Calculated properties

## strontium indate (Pnma, orthorhombic)
r2SCAN results
B0: 147 GPa